Computed values

Calculations on the vacancy–N complex ($\mathrm{V_{Si}}$–$\mathrm{N_{C}}$) in 3C-SiC in F$\bar{4}$3m, cubic (3C polytype, charge 0, spin 3/2, about C3v symmetry, nucleus: C with 4 Si at 1.88 to 1.90 Å, 2.91 Å from the atom with the most spin, mean of 3 alike) with DFT-HSE06 (remark: a state with opposed spins is lower; not HSE06's ground state) yield a smallest-magnitude principal component of the carbon-13 HFC tensor of 4.63 MHz, a principal ¹³C hyperfine coupling constant of intermediate magnitude of 4.68 MHz, a largest-magnitude principal component of the carbon-13 HFC tensor of 9.52 MHz and a core-polarization contribution to the ¹³C isotropic hyperfine coupling constant of -1.55 MHz.